DFT results

Crystal; Space group; System; Method; Remark; Result
CH3O/RuAl(100) adlayer system with Al termination; -; periodic surface cell of 1.07 square nanometres; rev-vdW-DF2; "the surface itself rearranges; at best metastable in rev-vdW-DF2; a forced packing, past saturation"; "work function for an areal density of 13.0 adsorbates per nm² 3.21 eV; average Bader charge per adsorbate at a coverage of 13.0 nm⁻² -0.87 e"
free-standing rutile (P42/mnm) SnO2(110) slab with 4 cation layers; -; 2×1 in-plane cell, uptake of 1 NH3 per face per 43 Å²; r²SCAN on r²SCAN+rVV10 geometries; not checked against measurements; "surface energy σ (mean of both faces, relative to the crystal and free NH3 at 0 K) 0.68 J/m2; formation energy from bulk rutile (P42/mnm) and free NH3 molecules at 0 K 227.5 meV per cation; reaction energy per NH3 taken up by the bare film (negative if exothermic) -1.677 eV"
freestanding HfO2 membrane with (101) faces and 4 cation layers, derived from the polar oIII polymorph (Pca2_1); -; polarized along c, with OH⁻ and H⁺ bound to the positive and negative surfaces respectively, each at a coverage of 1 per 36 Å²; one-shot HSE06 on r²SCAN+rVV10 orbitals and geometries; "not checked against measurements; sensitive to the arrangement of H"; ΔIP vs. bare film (bulk VBM reference, mean of both surfaces) 0.02 eV
neutral Si atom interacting with a neutral Te atom in vacuum; -; unrestricted formalism, lowest electronic state obtained; scalar-relativistic r²SCAN; -; "N↑ − N↓ at 0.25 Å separation 0.00; N↑ − N↓ at 0.3 Å separation 0.00; N↑ − N↓ at 0.35 Å separation 0.00; N↑ − N↓ at 0.45 Å separation 4; N↑ − N↓ at 0.5 Å separation 2; N↑ − N↓ at 0.6 Å separation 0.00"
gas-phase dissociative ionization e⁻ + Ru(cod)(CO)3 → Ru(cod)(CO)2⁺ + CO + 2 e⁻; -; cod: 1,5-cyclooctadiene; B2GP-PLYP-D3(BJ)//ωB97X-D3(BJ); not checked against measurements; thermochemical threshold at 0 K 8.25 eV
MoBr4/MoSi2(10-11) (hexagonal phase, Si termination); -; -; detailed balance with unit sticking on optB88-vdW//rev-vdW-DF2; "the same calculation in rev-vdW-DF2 missed its lab check on binding energies; the surface itself rearranges"; "log10(k_des/s⁻¹) at 200 °C -13.6; log10(k_des/s⁻¹) at 300 °C -8.0; log10(k_des/s⁻¹) at 400 °C -4.1"
aqueous conversion of [Zn(C4H4O5)(H2O)5] (octahedral, singlet, ligand bound by 1 carboxyl O, protonated at alcohol O) to [Zn(C4H4O5)(H2O)3] (octahedral, singlet, ligand bound by 1 alcohol OH and 2 carboxyl O, protonated at coordinated alcohol O); -; "balanced by liquid water; ligand, in any protonation state: L-malate"; PBE0-D3(BJ)/SMD//B3LYP-D4 with no outer waters; not checked against measurements; ΔG°(25 °C) -7.3 kJ/mol
wurtzite gallium(III) nitride; P63mc; defect pair of a missing Ga atom and the H interstitial, μ_tot(q = 0) = 2 μB, μ_tot(q = -1) = 1 μB; r²SCAN; "the spin is unsure; such values missed their lab check"; "E_rel (q = 0, from the q = -1 geometry) 0.35 eV; S_HR in charge state 0, from the geometry of charge state -1 10; effective phonon energy ħΩ in charge state 0, along the 0/-1 configuration coordinate 24 meV; E_rel (q = -1, from the q = 0 geometry) 0.36 eV; S_HR in charge state -1, from the geometry of charge state 0 8.2; effective phonon energy ħΩ in charge state -1, along the 0/-1 configuration coordinate 33 meV"
beta-silicon nitride; P63/m; defect pair of an O-on-N substitution and a P-on-Si substitution, net charge 0, on the nitrogen lattice site with 3 N–Si bonds of 1.73 Å; r²SCAN; such values missed their lab check; "initial-state N 1s core-level binding energy shift relative to the pristine crystal for an atom 1.7 Å from the defect center 0.37 eV; N 1s core-electron binding energy shift ΔCEBE referenced to defect-free bulk (initial-state model, mean of 2 atoms at a distance of 1.8 Å from the defect centre) 0.25 eV; initial-state N 1s core-level binding energy shift relative to the pristine crystal for an atom 3.1 Å from the defect center 0.05 eV; N 1s core-electron binding energy shift ΔCEBE referenced to defect-free bulk (initial-state model, mean of 2 atoms at a distance of 3.4 Å from the defect centre) 0.01 eV; initial-state N 1s core-level binding energy shift relative to the pristine crystal for an atom 3.6 Å from the defect center 0.03 eV; initial-state N 1s core-level binding energy shift relative to the pristine crystal for an atom 4.0 Å from the defect center -0.03 eV"
TiN; Fm-3m; free-standing 0.79 nm diameter [111] nanowire, 38 atoms per repeat, as Ti19N19; r²SCAN; "not checked against measurements; magnetic here, unlike the bulk, perhaps spuriously"; "energy per atom relative to the bulk crystal at 0 K 0.933 eV/atom; energy relative to bulk, normalised to the nominal surface area (T = 0 K) 3.12 J/m2"
elemental silver (Ag); Fm-3m; Ta_Ag at the unstable stacking fault along the 1/6[11-2] slip path on (111); r²SCAN; not checked against measurements; "ΔE_seg (site adjacent to the fault plane, nearest position, negative = segregation favored) 0.077 eV; segregation energy at the lowest-energy site near the fault (negative = bound) 0.006 eV; Δγ per 1% of sites (dilute random solution estimate) 4.3 mJ/m²"
β-gallia; C2/m; Pb-on-Ga substitution, charge +1, on the Ga site with 6 O at 1.94 to 2.07 Å, atom: O with 2 Ga at 1.86 to 1.97 Å and 1 Pb at 2.11 Å, 2.1 Å from the defect; r²SCAN; -; "ground-state Bader charge of O -1.22 e; shift in the QTAIM atomic charge of O from its value in the defect-free crystal 0.08 e"
low-density a-InGaZnO4 (ρ = 4.75 g/cm³); -; "In atom (bonded to 5 O; 3.68 Å from the defect) at an O vacancy (charge 0; the missing O was bonded to 3 In; nearest metals In at 1.7 Å, In at 1.9 Å, In at 2.0 Å, Zn at 3.1 Å and Zn at 3.4 Å)"; r²SCAN; "such values missed their lab check, which had only other elements; a learned potential made the glass"; "¹¹⁵In C_Q 404 MHz; η_Q 0.51"
gas-phase reaction Hf(CH3)2Cp2 + cyclo[OSiH2OSiH2] → Hf(OSiH2OSiH2(cyclo[CHCHCHCHCH]))(CH3)2Cp; -; "second reactant: a molecular model of a siloxane ring of two Si; surface modeled: silica"; ωB97X-D3(BJ); -; "activation entropy at 298 K and 1 bar relative to the separated reactants on the singlet surface -180.5 J/(mol K); zero-point energy correction to the activation enthalpy from separated reactants (singlet pathway) 1.7 kJ/mol"
pristine anatase TiO2(101); -; ordered monolayer of the phosphonic acid C11H25O4P (R-PO(OH)2 → RPO3H* + H*, R = 11-hydroxyundecyl, H* on a surface anion); rev-vdW-DF2; "not checked against measurements; a small difference, which magnifies errors"; ΔE_rxn per additional molecule for a coverage change from 2.58 to 3.45 nm⁻² (exothermic if negative) -2.9 eV
in-plane Mo_Te + V_Te pair in a suspended 2H-MoTe2 monolayer; -; -; HSE06; "the same atoms are lower as another defect; not checked against measurements"; "formation energy when neutral (from bcc Mo and solid Te) 6.14 eV; formation energy of the neutral defect under Mo-rich conditions 5.14 eV; formation energy of the neutral defect under Te-rich conditions 7.14 eV"
bare Mo(110) slab; -; "reaction Ru(EtCp)2 → C14H17Ru* + H* (by C-H scission; Ru(EtCp)2 = bis(ethylcyclopentadienyl)ruthenium) at a full inhibitor layer of butylphosphonic acid (bound by BuPO3H2 → PC4H10O3* + ½ H2; 5.9 per nm²), less one molecule per cell,, 1.54 nm² periodic slab, gas held at 10 Pa"; transition-state theory on optB88-vdW//r²SCAN+rVV10; "not checked against measurements; a structure isn't fully relaxed; from a constrained structure, not a true saddle; the reference layer relaxed to a lower form; with estimated vibrations"; "Arrhenius activation energy E_a with the adsorbed state as initial state, T = 250 °C 4.21 eV; common logarithm of the forward reaction rate coefficient (per second, from the adsorbed state) at 250 °C -27.7; lg of the reactive collision probability at the surface at 250 °C -38.7"
3C-SiC; F-43m; Be on C's site; HSE06; a charge may not be stable; luminescence band width at 300 K for capture of a hole by the defect with charge 0 0.45 eV
amorphous SiO2 with 1.4 free OH per nm²; -; "etch step (*O)SiF3 + HF(g) + H2O(g) → *OH + H2O(g) + SiF4(g) (HF breaking the last Si-O back bond, with H2O as the proton's relay; once the site has reacted with 2 HF), at the Si that starts bonded to F at 1.56, F at 1.57, F at 1.58 and O at 1.59 Å, whose 1.59 Å bond breaks, 1.45 nm² cell"; HSE06-D3(BJ)//r²SCAN+rVV10 with a ωB97M-V cluster correction; "r2SCAN+rVV10 missed its lab check on barriers; a higher saddle may lie on the way; one patch of a glass that a learned potential made; one site of one small amorphous model; the saddle covers only a later part of the step; the saddle covers only part of the step; the surface is metastable, as it has a lower form"; energy barrier for the back reaction from the adsorbed product complex 0.53 eV
metallic rhodium (Rh); Fm-3m; free-standing (111) slab, 0.88 nm thick,, 4 monolayers; RPBE on rescaled r²SCAN geometries; -; largest atomic moment, m_max 0.00 μ_B
ruthenium metal (Ru); P63/mmc; free-standing (10-10) slab, 0.47 nm thick,, 4 atomic layers, both surfaces Ru-terminated and cleaved 0.78 Å above the next layer, T = 300 K, transport along [0001]; PBEsol on rescaled r²SCAN geometries; not checked against measurements; "width-normalised ballistic conductance for a chemical potential shift of -0.2 eV 10.9 G₀/nm; width-normalised ballistic conductance for a chemical potential shift of -0.1 eV 10.6 G₀/nm; width-normalised ballistic conductance for a chemical potential shift of +0.1 eV 12.3 G₀/nm; width-normalised ballistic conductance for a chemical potential shift of +0.2 eV 9.90 G₀/nm"
gas-phase electron-impact dissociative ionization e + ZrCl(NH2)2 → ZrCl(NH2)⁺ + NH2 + 2e; -; -; r²SCAN-D4//ωB97X-D3(BJ); not checked against measurements; thermochemical threshold at 0 K 10.94 eV
Si(111) covered by 1 ML H (one per top Si atom); -; etch step Cl(g) → Cl (on the site's own Si), with none of the surface's bonds parted (the first reaction of Cl• near the Si-Si back bond of (*Si)3SiCl), in-plane supercell area: 1.15 nm2; r²SCAN+rVV10; "this method missed its lab check on barriers; a barrierless path may exist; another bond may react more easily; its electronic state is in doubt; semilocal DFT tends to lower or remove radicals' barriers; the etchant has already bound at the start; the saddle may be that of another motion; without the halogen atom's spin-orbit coupling"; E_TS relative to the separated reactants -1.05 eV
aqueous [Ag(C3H2O4)(H2O)2]⁻ ion; -; "roughly seesaw, singlet, ligand bound by 2 carboxyl O; ligand, in any protonation state: malonate"; B3LYP-D4/C-PCM with no outer waters; -; "O–H bond length for the most positively charged H 0.971 Å; zero-point energy correction 263.9 kJ/mol; CN(Ag) 4"